Computed values

compound & space group & method & mean Bader basin volume (Ca) [Å³] & mean Bader basin volume (Pd) [Å³] & mean Bader basin volume (Au) [Å³] \\
\hline
Ca3Pd7Au2 & R-3m & r2SCAN meta-GGA & 13.7 & 20.3 & 21.3 \\